[r2SCAN+SOC] antiperovskite Y3InC, conduction electrons (remark: The undoped crystal's own electrons and holes change the coefficient by 10 μV/K or more up to 10²⁰ per cm³ at 300 K, up to 10²⁰ at 600 K and up to 10²¹ at 900 K, and the second set's often at heavier doping and lower temperature too. Those values hang on the overlap, and on giving electrons and holes the same relaxation time. r2SCAN can close a real gap. HSE06 gives these bands no gap): thermopower S with 1e+18 carriers/cm³ at 900 K = -22 uV/K, thermopower S with 1e+19 carriers/cm³ at 900 K = -24 uV/K, thermopower S with 1e+20 carriers/cm³ at 900 K = -44 uV/K, thermopower S with 1e+21 carriers/cm³ at 900 K = -91 uV/K
[HSE06+SOC] karrooite (MgTi2O5) in Cmcm, electrons: thermopower S with 1e+18 carriers/cm³ at 900 K = -766 uV/K, thermopower S with 1e+19 carriers/cm³ at 900 K = -568 uV/K, thermopower S with 1e+20 carriers/cm³ at 900 K = -369 uV/K, thermopower S with 1e+21 carriers/cm³ at 900 K = -173 uV/K
[HSE06+SOC] Ga2 S2 Te1 in I41md, holes in the valence band: thermopower S with 1e+18 carriers/cm³ at 900 K = 782 uV/K, thermopower S with 1e+19 carriers/cm³ at 900 K = 584 uV/K, thermopower S with 1e+20 carriers/cm³ at 900 K = 387 uV/K, thermopower S with 1e+21 carriers/cm³ at 900 K = 197 uV/K
[r2SCAN+SOC] ordered Sr0.2Ca0.8O in C2/m, conduction electrons: thermopower S with 1e+18 carriers/cm³ at 900 K = -672 uV/K, thermopower S with 1e+19 carriers/cm³ at 900 K = -474 uV/K, thermopower S with 1e+20 carriers/cm³ at 900 K = -279 uV/K, thermopower S with 1e+21 carriers/cm³ at 900 K = -108 uV/K